First-principles data

rock salt-type Al₀.₆₇Sc₀.₃₃N:Y (2.08% of cations), zero stress, one Al₃₁Sc₁₆YN₄₈ special quasirandom structure (SQS) by HSE06 on r²SCAN+rVV10 geometries (remark: not checked against measurements) → valence band edge relative to the wurtzite VBM, with levels aligned at the anions 1.19 eV, shift of the conduction band minimum from its wurtzite-phase value, referenced to the anions -1.05 eV
H2 adsorbed on Si0.5Ge0.5(100), with OH on each dimer's Si and H on its Ge, on alternate sides of the row, coverage 0.82 per nm², intact by RPBE-D3//r²SCAN+rVV10 (remark: not checked against measurements; one random arrangement of the alloy) → electronic adsorption energy ΔE_ads, exothermic negative -0.09 eV
Ru(0001) surface with a 1/4 ML p(2×2) oxygen adlayer in hcp hollow sites, Si atom (bonded to 2 C and 2 Cl) of intact adsorbed SiMe2Cl2, 0.99 nm⁻² coverage by RPBE ΔSCF on r²SCAN+rVV10 geometries (remark: its lab check passed, but had no case like this; at best metastable, as a reacted form is lower) → Fermi-referenced Si 2p3/2 XPS binding energy calibrated to a single measured peak 101.87 eV
La in place of Hf paired with a vacancy of O at the 180° domain wall on (010) in polar orthorhombic (Pca21) HfO2, with the tetragonal pattern reversed and the polar layers in register, which is locally Pbca, charge +1, defect at (0, 0, 0) and (0.25, -0.25, -0.25) of the non-polar parent's cell, 3-fold O site, one defect per 53 Å² of wall, wall moving with oxygen staying in its cation tetrahedron by LDA on r²SCAN+rVV10 geometries (remark: not checked against measurements) → pristine-wall migration barrier for the same area of wall 1.975 eV
tetragonal MoSi₂ (molybdenum disilicide) [I4/mmm, #139], copper substituting for molybdenum by DFT-r2SCAN → ΔV_rel, 225-site supercell 0.2 Å³, shortest defect–Si distance 2.62 Å, Bader charge of the Cu defect atom 0.02 e
clean (001)-oriented C54 TiSi₂ surface, Al atom (bonded to 3 C, and to Si and 2 Ti of the surface) of intact adsorbed AlMe3, 0.64 nm⁻² coverage by r²SCAN on r²SCAN+rVV10 geometries (remark: the thin slab distorts; the surface is metastable, as it has a lower form; a bond of the surface opens) → Bader effective charge of aluminum in the ground state 2.14 e, Bader charge of Al with the core hole (hole charge included) 1.48 e, extra electrons in the adsorbate's Bader volumes with the core hole relative to the ground state (overestimate of charge transfer) 1.24
clean Si(100) surface with the p(2×2) buckled-dimer reconstruction, recoil ejection of Si from the surface, one recoil event of 8.431 eV, momentum normal to the surface and toward the vacuum, outermost Si held to the surface by 3 Si–Si bonds, 1.18 nm² cell at 0 K by r²SCAN molecular dynamics → silicon height increase Δh at 7.19 fs 0.54 Å, silicon height increase Δh at 15.01 fs 1.07 Å, silicon height increase Δh at 22.51 fs 1.51 Å, silicon height increase Δh at 33.24 fs 2.04 Å, silicon height increase Δh at 45.96 fs 2.56 Å, silicon height increase Δh at 60.44 fs 3.08 Å
β-Si3N4 [P63/m], Os on Si's site, net spin 0 μB at charge -2 and 1 μB at charge -3 by DD-r²SCAN (remark: one charge is never the lowest (negative U); the spin is unsure; such values missed their lab check) → PL band width W(0 K) for electron capture by the -2 state 0.50 eV, emission FWHM at 0 K for hole capture in charge state -3 0.59 eV
gas-phase dissociation SnMe2Cl2 → SnMeCl2 + CH3 by B2GP-PLYP-D3(BJ)//ωB97X-D3(BJ) (remark: not checked against measurements) → BDE(0 K) 2.85 eV
solid phase of SbCl₅, molecular crystal, space group C2221 by r²SCAN+rVV10//rev-vdW-DF2 (remark: the same calculation in rev-vdW-DF2 missed its lab check on differences between like compounds) → ΔE_sub (static, no vibrations) 61.1 kJ/mol, heat of sublimation at 298 K 56.2 kJ/mol
gaseous Si(vinyl)Cl3, name: trichloro(vinyl)silane by PBE0-D3(BJ)//ωB97X-D3(BJ) (remark: not checked against measurements) → VIE 10.54 eV, AIE 9.97 eV, AEA 0.45 eV, anion vertical electron detachment energy (VEDE) 2.55 eV
non-crystalline In₂O₃, In atom (bonded to 5 O; 3.88 Å from the defect) at an O vacancy holding one H (charge +1; as H on metal; the missing O was bonded to 3 In; nearest metals In at 2.2 Å, In at 2.2 Å, In at 2.3 Å, In at 3.8 Å and In at 3.8 Å) by LAK on r²SCAN geometries (remark: such values missed their lab check, which had only other elements; a learned potential made the glass; the sign means little, as η is near 1) → ¹¹⁵In quadrupolar coupling constant C_Q 88 MHz
disordered RuO₂ layer on Ru(0001), with 3.8 OH per nm² (a model of ruthenium's native oxide), reaction MoCl5 → MoCl4* + Cl* at a full inhibitor layer of acetic acid (bound by AcOH + OH* → C2H3O2* + H2O; 3.8 per nm²), less one molecule per cell,, lateral cell area: 1.57 nm² by rev-vdW-DF2//r²SCAN+rVV10 (remark: not checked against measurements; its electronic state is in doubt; one patch of a glass that a learned potential made; the reference layer relaxed to a lower form) → ΔETS (vs. separated reactants) -1.24 eV, ΔE‡ (from the adsorbed state) 0.37 eV, shift of the transition-state energy by the inhibitor, inhibited less uninhibited surface, each at its best site 0.51 eV, energy of the adsorbed products relative to the separated reactants -1.56 eV
Ce-doped antipolar orthorhombic Pbca Hf₀.₅Zr₀.₅O₂ with 37.5% of the cation sites occupied by Ce, zero stress, one Ce₁₂Hf₁₀Zr₁₀O₆₄ special quasirandom structure (SQS) by DFT-PBEsol → smallest pseudocubic lattice constant 5.208 Å, bpc (apc ≤ bpc ≤ cpc) 5.215 Å, max(apc, bpc, cpc) 5.307 Å
the gas-phase dissociation RuClBr2 → RuBr2 + Cl by PBE0-D3(BJ)//ωB97X-D3(BJ) (remark: not checked against measurements) → BDE(0 K) 2.55 eV
a 5-atom Al cluster on Rh(111), lowest flat-lying form by DFT-PBEsol → d_min(Al-Al) in the cluster 2.75 Å, shortest distance to a surface Rh atom 2.40 Å, Bader charge transfer from the cluster to the support (positive when the cluster loses electrons) 5.55 e, ms of the cluster (Hirshfeld, net) 0.0 μ_B, energy to detach the cluster from the support with its shape held frozen (positive if bound) 15.47 eV
pristine RuAl(110), Ru atom (in C14H17Ru; bonded to 8 C, and to 2 Al and Ru of the surface) of reacted Ru(EtCp)2 (split into C14H17Ru (on Al and Ru) and H (on Ru)), 1.00 nm⁻² coverage by RPBE ΔSCF on r²SCAN+rVV10 geometries (remark: its lab check passed, but had no case like this; other products may be lower; less sure for a transition metal in a compound) → XPS chemical shift of Ru 3d5/2 from the substrate component 1.30 eV
F_O defect in a-In-Ga-Zn-O with a cation ratio of In:Ga:Zn = 5:1:6 by DFT-HSE06 (remark: a learned potential made the glass; not checked against measurements) → standard deviation across sites of the reaction energy ΔE for V_O (q = 0) + ½F₂ → filled vacancy (q = +1) at EF = E_CBM 0.49 eV
a-Ga-Zn-O (Ga:Zn = 1:2) containing an H_i defect, simulation cell of 156 atoms, sample ID 6 by DD-PBE0 (remark: a learned potential made the glass; the activation energy is too high, to judge by measurements; a lower path may be missing) → percolation barrier for migration, referenced to the deepest site, charge +1 1.38 eV
tetragonal NbP (niobium phosphide) [I4₁md, #109], unsupported (112) film with a thickness of 0.44 nm, made, asymmetric slab of 4 atomic layers, Nb-terminated top surface, T = 300 K, transport along [111̄] by RPBE on rescaled r²SCAN geometries (remark: not checked against measurements) → Sharvin conductance per unit width with EF shifted by -0.2 eV 3.55 G₀/nm, Sharvin conductance per unit width with EF shifted by -0.1 eV 1.40 G₀/nm, Sharvin conductance per unit width with EF shifted by +0.1 eV 1.44 G₀/nm, Sharvin conductance per unit width with EF shifted by +0.2 eV 2.60 G₀/nm
alpha-quartz SiO2 [P3221], C on O's site, charge 0, spin 1, about C1 symmetry, nucleus: O with 2 Si at 1.61 to 1.62 Å, 2.79 Å from the atom with the most spin by DFT-HSE06 → a_iso(¹⁷O) -2.01 MHz, ¹⁷O anisotropic HFCC A_aniso (A∥ = A_iso + 2A_aniso) -2.17 MHz, e²qQ/h for ¹⁷O -5.15 MHz, quadrupole asymmetry parameter 0.27, local spin population from Voronoi analysis 0.028 electrons, net s-electron spin within the atom's projector augmented-wave sphere 0.001 electrons
non-crystalline InGaZnO₄, In atom (bonded to 6 O at 2.09 to 2.25 Å), quenched, defect-free, sample ID 3 by r²SCAN with semicore states (remark: such values missed their lab check, which had only other elements; a learned potential made the glass) → ¹¹⁵In quadrupolar coupling constant C_Q 246 MHz
amorphous In-Ga-O with In:Ga = 3:1, O atom (neighbours Ga at 1.82 Å (which has 4 O), In at 2.19 Å (6 O), In at 2.31 Å (6 O), In at 2.41 Å (6 O)), quenched sample no. 3, free of defects, convolved with a 1 eV broadening function, energies calibrated on the observed peak of ZnO by r²SCAN with a full core hole (remark: not checked against measurements; a learned potential made the glass) → O K-edge absorption cross section at the 1st of 4 peaks 1.41 Mb, maximum cross-section σ_max of O K-edge absorption peak 2 of 4 0.90 Mb, O K-edge NEXAFS cross section at the 3rd of 4 maxima 0.64 Mb, σ_peak (O K-edge, peak 4 of 4) 0.44 Mb
calcium-doped Hf₀.₅Zr₀.₅O₂, monoclinic P21/c polymorph, 3.12% cation-site substitution, 1.56% of O sites vacant as compensation, +2% biaxial strain relative to the polar phase's (111) plane, lowest-energy orientation for this phase, one Zr₁₆Hf₁₅CaO₆₃ SQS cell by DFT-PBEsol (remark: not checked against measurements) → mean strain-clamped static permittivity, electronic plus ionic 20.4, strain-clamped static relative permittivity normal to the film, long axis at about 55° and twofold axis at about 55° to the normal, which lies in the obtuse angle 21.3, ⟨ε∞⟩ 5.23, lowest principal static κ at fixed strain 17.1, intermediate principal value of the clamped static dielectric tensor 21.8, largest principal low-frequency dielectric constant, clamped (fixed strain) 22.4